{"formula": "orthorhombic MgSiN2", "sg": "Pna21", "case": "+1.6% uniaxial strain along [001], other dimensions held", "xc": "TASK", "hole effective mass (harmonic mean over directions) [m0]": 1.456}
{"formula": "Pt2Al", "sg": "Pmma", "case": "-2% biaxial strain in the (100) plane", "xc": "MACE-MPA-0 (machine-learned potential)", "volume per atom [Å3/atom]": 14.7}
{"formula": "Sr2AgBi", "sg": "Fm-3m, cubic", "xc": "rSCAN", "remark": "doubtful: it includes the strain energy of another functional's geometry", "E − E(P4/mmm, form 1) [meV per atom]": -122.1}
{"formula": "chalcopyrite CuAlSe2", "sg": "I-42d", "case": "-0.5% uniaxial strain along [001]", "xc": "SCAN", "energy relative to the unstrained structure [meV per atom]": 0.104, "σ (uniaxial, tension positive) [GPa]": -0.285}